| formula | symmetry | system | theory | remark | result |
|---|---|---|---|---|---|
| GaAs | - | Ga vacancy adjacent to a Sn dopant on a Ga site, N↑ − N↓ equivalent to 2 μB at q = 0 and 1 μB at q = -1 | HSE | the carrier changes its orbital on the way; such barriers missed their lab check, and real ones can be far lower | Marcus capture barrier (electron capture at charge 0) 1.55 eV; Marcus capture barrier (hole capture at charge -1) 0.05 eV |
| the gas-phase ligand exchange NiHCl + BH3 → NiH2 + BH2Cl | - | - | collision-limit rate theory on ωB97M-V//ωB97X-D3(BJ) | not checked against measurements; no saddle was found, and the real rate may be far lower; a ground state's spin is unsure; the pair may be trapped as a complex | log10 of an upper bound on the reaction probability per collision (100 °C, high-pressure limit) -6.9; log10 of an upper bound on the reaction probability per collision (200 °C, high-pressure limit) -5.4; log10 of an upper bound on the reaction probability per collision (300 °C, high-pressure limit) -4.5; log10 of an upper bound on the reaction probability per collision (400 °C, high-pressure limit) -3.9 |
| hexagonal Ru | P6_3/mmc, no. 194 | (0001) cleavage through a layer of substitutional Zr on Ru sites, zirconium sheet concentration 3.95/nm², equivalent to 1 in every 4 primitive planar cells, neutral supercell, split at an interlayer distance of 2.13 Å | r²SCAN | - | traction (at a rigid opening of 2.2 Å) 7.66 GPa |
| Zr substituting for Al at the (211) twin boundary in θ-CuAl2 | - | substituting for Al 2.8 Å from the boundary plane, one solute atom per 0.74 nm² | r²SCAN | not checked against measurements | segregation energy from a substitutional site in bulk CuAl2 (negative if bound) -0.21 eV |
| tetragonal GeO2 | - | Cd dopant on a Ge site, charge -1, spin 1/2, about D2h symmetry, nucleus: Ge with 6 O at 1.85 to 1.91 Å, 3.45 Å from the atom with the most spin, mean of 4 alike | DD-PBE0 on HSE06 geometries | - | quadrupole coupling eQVzz/h of ⁷³Ge 12.0 MHz; net spin on the atom (in its Voronoi cell) -0.001 electrons |
| HfO2(-111) (monoclinic, clean surface) | - | F atom (bonded to B, and to Hf of the surface; one of 2 alike) of intact adsorbed BF3, θ = 0.76 nm⁻² | HSE06 ΔSCF on r²SCAN+rVV10 geometries | not checked against measurements | core-level F 1s binding-energy shift (relative to F bonded to B in gaseous BF3) -3.46 eV |
| H_O (one H on an O site) in amorphous In-W-Zn oxide with In:W:Zn = 3:1:2 | - | charge: 0, H–Zn bond: 1.70 Å, H–In bond: 1.89 Å, nearest O to H: 2.64 Å | r²SCAN | a learned potential made the glass | Bader charge of H -0.45 e |
| F elimination from adsorbed AlCl3F to adsorbed AlCl3 on Al-terminated Al3Ta(110) already carrying 8.6 F/nm² | - | surface cell area 1.4 nm² | harmonic transition-state theory on r²SCAN+rVV10//rev-vdW-DF2 | the same calculation in rev-vdW-DF2 missed its lab check on clean surfaces' barriers; the surface itself rearranges; an adsorbed state may be short-lived; only an estimate, as no saddle converged; may be too fast, as any rise to the separated fragments isn't counted | log10 of the forward rate constant in s⁻¹ (200 °C) -7.8; log10 of the forward rate constant in s⁻¹ (300 °C) -4.1; log10 of the forward rate constant in s⁻¹ (400 °C) -1.5 |